{"formula": "TaCrB", "sg": "No. 62", "xc": "DFT (r2SCAN)", "field gradient Vzz (Ta) [×10²¹ V/m²]": 3.65, "field gradient's asymmetry (Ta)": 0.76, "quadrupole coupling size (Ta) [MHz]": 280, "highest NQR line (Ta) [MHz]": 56.3, "field gradient Vzz (Cr) [×10²¹ V/m²]": 3.16, "field gradient's asymmetry (Cr)": 0.45}
{"formula": "NiIrSn2", "sg": "No. 51", "xc": "DFT (r2SCAN)", "field gradient Vzz (Ni) [×10²¹ V/m²]": -2.54, "field gradient's asymmetry (Ni)": 0.08, "quadrupole coupling size (Ni) [MHz]": 9.94, "highest NQR line (Ni) [MHz]": 4.97}
{"formula": "Sr3Al2Si4", "sg": "No. 12", "xc": "DFT (r2SCAN)", "field gradient Vzz (Al) [×10²¹ V/m²]": 0.56, "field gradient's asymmetry (Al)": 0.17, "quadrupole coupling size (Al) [MHz]": 1.98, "highest NQR line (Al) [MHz]": 0.591}
{"formula": "CsMn4Cl9", "sg": "No. 88", "xc": "r²SCAN+U+rVV10", "field gradient Vzz (Cs) [×10²¹ V/m²]": 0.41, "field gradient's asymmetry (Cs)": 0.02, "quadrupole coupling size (Cs) [MHz]": 0.034, "highest NQR line (Cs) [MHz]": 0.007, "field gradient Vzz (Mn) [×10²¹ V/m²]": -1.26, "field gradient's asymmetry (Mn)": 0.77}
{"formula": "Mn5Si", "sg": "No. 123", "xc": "DFT (r2SCAN)", "field gradient Vzz (Si) [×10²¹ V/m²]": -3.24, "field gradient's asymmetry (Si)": 0.00}
{"formula": "Na2NiGaO4", "sg": "No. 10", "xc": "r²SCAN+U", "field gradient Vzz (Ni) [×10²¹ V/m²]": -6.39, "field gradient's asymmetry (Ni)": 0.17, "quadrupole coupling size (Ni) [MHz]": 25.0, "highest NQR line (Ni) [MHz]": 12.6, "field gradient Vzz (Ga) [×10²¹ V/m²]": 7.53, "field gradient's asymmetry (Ga)": 0.24}
{"formula": "Ni3Ga", "sg": "No. 194", "xc": "DFT (r2SCAN)", "field gradient Vzz (Ni) [×10²¹ V/m²]": -2.81, "field gradient's asymmetry (Ni)": 0.32, "quadrupole coupling size (Ni) [MHz]": 11.0, "highest NQR line (Ni) [MHz]": 5.60, "field gradient Vzz (Ga) [×10²¹ V/m²]": -0.94, "field gradient's asymmetry (Ga)": 0.39}
{"formula": "C16H12ClNO3", "sg": "P-1", "xc": "r²SCAN+rVV10", "field gradient Vzz (N) [×10²¹ V/m²]": -6.02, "field gradient's asymmetry (N)": 0.31, "quadrupole coupling size (N) [MHz]": 2.98, "highest NQR line (N) [MHz]": 2.46, "field gradient Vzz (Cl) [×10²¹ V/m²]": 34.4, "field gradient's asymmetry (Cl)": 0.16}
{"formula": "KAg2F3", "sg": "No. 36", "xc": "DFT (r2SCAN)", "field gradient Vzz (K) [×10²¹ V/m²]": 1.17, "field gradient's asymmetry (K)": 0.03, "quadrupole coupling size (K) [MHz]": 1.70, "highest NQR line (K) [MHz]": 0.852, "field gradient Vzz (Ag) [×10²¹ V/m²]": -8.19, "field gradient's asymmetry (Ag)": 0.86}
{"formula": "Tl2IrBr2F4", "sg": "C2/m", "xc": "r²SCAN+rVV10", "field gradient Vzz (Tl) [×10²¹ V/m²]": 8.06, "field gradient's asymmetry (Tl)": 0.78, "field gradient Vzz (Br) [×10²¹ V/m²]": 41.9, "field gradient's asymmetry (Br)": 0.07, "quadrupole coupling size (Br) [MHz]": 313, "highest NQR line (Br) [MHz]": 157}
{"formula": "Ti6MnTe2", "sg": "No. 189", "xc": "DFT (r2SCAN)", "field gradient Vzz (Mn) [×10²¹ V/m²]": 1.97, "field gradient's asymmetry (Mn)": 0.00, "quadrupole coupling size (Mn) [MHz]": 15.7, "highest NQR line (Mn) [MHz]": 4.72, "field gradient Vzz (Te) [×10²¹ V/m²]": -4.07, "field gradient's asymmetry (Te)": 0.00}
{"formula": "KCdZnF6", "sg": "No. 149", "xc": "DFT (r2SCAN)", "field gradient Vzz (Zn) [×10²¹ V/m²]": 0.37, "field gradient's asymmetry (Zn)": 0.00, "quadrupole coupling size (Zn) [MHz]": 1.10, "highest NQR line (Zn) [MHz]": 0.331, "field gradient Vzz (F) [×10²¹ V/m²]": 11.5, "field gradient's asymmetry (F)": 0.56}
{"formula": "YPdPt2Ge2", "sg": "P-3m1", "xc": "DFT (r2SCAN)", "field gradient Vzz (Ge) [×10²¹ V/m²]": 10.1, "field gradient's asymmetry (Ge)": 0.00, "quadrupole coupling size (Ge) [MHz]": 47.8, "highest NQR line (Ge) [MHz]": 7.97}
{"formula": "ordered BaMg0.8Zn0.2", "sg": "No. 123", "xc": "DFT (r2SCAN)", "field gradient Vzz (Zn) [×10²¹ V/m²]": -0.04, "field gradient's asymmetry (Zn)": 0.00, "quadrupole coupling size (Zn) [MHz]": 0.120, "highest NQR line (Zn) [MHz]": 0.036}
{"formula": "Ba2Ca2Bi2Se", "sg": "No. 139", "xc": "r²SCAN+rVV10", "field gradient Vzz (Ba) [×10²¹ V/m²]": -8.55, "field gradient's asymmetry (Ba)": 0.00, "quadrupole coupling size (Ba) [MHz]": 48.8, "highest NQR line (Ba) [MHz]": 24.4, "field gradient Vzz (Ca) [×10²¹ V/m²]": -4.90, "field gradient's asymmetry (Ca)": 0.14}
{"formula": "BaMnPoO6", "sg": "P312", "xc": "DFT (r2SCAN)", "field gradient Vzz (Ba) [×10²¹ V/m²]": -12.5, "field gradient's asymmetry (Ba)": 0.00, "quadrupole coupling size (Ba) [MHz]": 71.2, "highest NQR line (Ba) [MHz]": 35.6, "field gradient Vzz (Mn) [×10²¹ V/m²]": 0.50, "field gradient's asymmetry (Mn)": 0.13}
{"formula": "Au2RhIn", "sg": "No. 123", "xc": "DFT (r2SCAN)", "field gradient Vzz (Rh) [×10²¹ V/m²]": -5.85, "field gradient's asymmetry (Rh)": 0.00, "field gradient Vzz (In) [×10²¹ V/m²]": 8.10, "field gradient's asymmetry (In)": 0.00, "quadrupole coupling size (In) [MHz]": 151, "highest NQR line (In) [MHz]": 25.2}
{"formula": "Zr5ZnSb3", "sg": "No. 193", "xc": "DFT (r2SCAN)", "field gradient Vzz (Zn) [×10²¹ V/m²]": -0.72, "field gradient's asymmetry (Zn)": 0.00, "quadrupole coupling size (Zn) [MHz]": 2.13, "highest NQR line (Zn) [MHz]": 0.640, "field gradient Vzz (Sb) [×10²¹ V/m²]": -5.68, "field gradient's asymmetry (Sb)": 0.80}
{"formula": "Ba2Sr4As3F2", "sg": "I4/mmm", "xc": "r²SCAN+rVV10", "field gradient Vzz (Ba) [×10²¹ V/m²]": -5.16, "field gradient's asymmetry (Ba)": 0.00, "quadrupole coupling size (Ba) [MHz]": 29.5, "highest NQR line (Ba) [MHz]": 14.7, "field gradient Vzz (Sr) [×10²¹ V/m²]": 3.61, "field gradient's asymmetry (Sr)": 0.14}
{"formula": "ZnTiSb(PO4)3", "sg": "R3c", "xc": "DFT (r2SCAN)", "field gradient Vzz (P) [×10²¹ V/m²]": -2.73, "field gradient's asymmetry (P)": 0.68}
{"formula": "K2CaMgSb2", "sg": "No. 115", "xc": "r²SCAN+rVV10", "field gradient Vzz (K) [×10²¹ V/m²]": -0.32, "field gradient's asymmetry (K)": 0.13, "quadrupole coupling size (K) [MHz]": 0.472, "highest NQR line (K) [MHz]": 0.237, "field gradient Vzz (Ca) [×10²¹ V/m²]": 0.50, "field gradient's asymmetry (Ca)": 0.00}
{"formula": "RbAgTc2O8", "sg": "No. 12", "xc": "DFT (r2SCAN)", "field gradient Vzz (Tc) [×10²¹ V/m²]": -2.82, "field gradient's asymmetry (Tc)": 0.58, "quadrupole coupling size (Tc) [MHz]": 8.81, "highest NQR line (Tc) [MHz]": 1.43}
{"formula": "Ca3In4Al2", "sg": "No. 12", "xc": "DFT (r2SCAN)", "field gradient Vzz (Al) [×10²¹ V/m²]": 1.79, "field gradient's asymmetry (Al)": 0.09, "quadrupole coupling size (Al) [MHz]": 6.34, "highest NQR line (Al) [MHz]": 1.90}
{"formula": "Gd(SH)2Cl", "sg": "P21/m", "xc": "r²SCAN+rVV10", "field gradient Vzz (Gd) [×10²¹ V/m²]": 3.98, "field gradient's asymmetry (Gd)": 0.90, "quadrupole coupling size (Gd) [MHz]": 122, "highest NQR line (Gd) [MHz]": 68.8, "field gradient Vzz (Cl) [×10²¹ V/m²]": -4.41, "field gradient's asymmetry (Cl)": 0.57}
{"formula": "ZrRhIr2", "sg": "P4/mmm", "xc": "DFT (r2SCAN)", "field gradient Vzz (Zr) [×10²¹ V/m²]": -1.75, "field gradient's asymmetry (Zr)": 0.00, "quadrupole coupling size (Zr) [MHz]": 7.43, "highest NQR line (Zr) [MHz]": 2.23, "field gradient Vzz (Rh) [×10²¹ V/m²]": -2.95, "field gradient's asymmetry (Rh)": 0.00}
{"formula": "PaCo2SiC", "sg": "No. 63", "xc": "DFT (r2SCAN)", "field gradient Vzz (C) [×10²¹ V/m²]": -0.85, "field gradient's asymmetry (C)": 0.24}
{"formula": "Sr2CaSnN", "sg": "No. 123", "xc": "r²SCAN+rVV10", "field gradient Vzz (Sr) [×10²¹ V/m²]": -14.8, "field gradient's asymmetry (Sr)": 0.07, "quadrupole coupling size (Sr) [MHz]": 109, "highest NQR line (Sr) [MHz]": 18.1, "field gradient Vzz (Ca) [×10²¹ V/m²]": -10.6, "field gradient's asymmetry (Ca)": 0.00}
{"formula": "LiGd2RuO6", "sg": "No. 14", "xc": "DFT (r2SCAN)", "field gradient Vzz (Li) [×10²¹ V/m²]": -0.096, "field gradient's asymmetry (Li)": 0.51, "quadrupole coupling size (Li) [MHz]": 0.093, "highest NQR line (Li) [MHz]": 0.048, "field gradient Vzz (Gd) [×10²¹ V/m²]": -13.8, "field gradient's asymmetry (Gd)": 0.40}
{"formula": "Ca2Pt3AuSi4", "sg": "P-4m2", "xc": "DFT (r2SCAN)", "field gradient Vzz (Ca) [×10²¹ V/m²]": 1.03, "field gradient's asymmetry (Ca)": 0.33, "quadrupole coupling size (Ca) [MHz]": 1.02, "highest NQR line (Ca) [MHz]": 0.216}
{"formula": "Rb2BaOsO6", "sg": "No. 148", "xc": "DFT (r2SCAN)", "field gradient Vzz (Rb) [×10²¹ V/m²]": 0.116, "field gradient's asymmetry (Rb)": 0.00, "quadrupole coupling size (Rb) [MHz]": 0.373, "highest NQR line (Rb) [MHz]": 0.186, "field gradient Vzz (Ba) [×10²¹ V/m²]": 0.41, "field gradient's asymmetry (Ba)": 0.00}
{"formula": "lacunar spinel GaNb4S8", "xc": "DFT (r2SCAN)", "field gradient Vzz (Ga) [×10²¹ V/m²]": 0.00, "field gradient Vzz (Nb) [×10²¹ V/m²]": 3.03, "field gradient's asymmetry (Nb)": 0.00, "quadrupole coupling size (Nb) [MHz]": 23.4, "highest NQR line (Nb) [MHz]": 3.90}
{"formula": "Ca3P2F", "sg": "No. 15", "xc": "DFT (r2SCAN)", "field gradient Vzz (F) [×10²¹ V/m²]": 2.27, "field gradient's asymmetry (F)": 0.72}